Simulation summary

crystal & symmetry & functional & theoretical band gap [eV] \\
\hline
Cu2HgSiSe4 & I-4 & PBE+D3(BJ) & 0.15 \\